Computed values

rhombohedral NaHP₂O₆ (space group R32) by PBEsol -> effective mass of electrons 0.30 m₀